Simulation summary

Crystal, Symmetry, Case, Method, Surface energy [J/m^2]
TiV2Cu, "P4/nmm, no. 129", (001) surface plane, DFT (r2SCAN), 2.1